DFT results

Task: estimate the r2SCAN result for Be on Zr's site in HfZrO4 [P-1] (an ordered alloy) (remark: this charge state isn't settled).
Answer: μ_Be in the PAW sphere at defect charge state q = +1 0.00 μ_B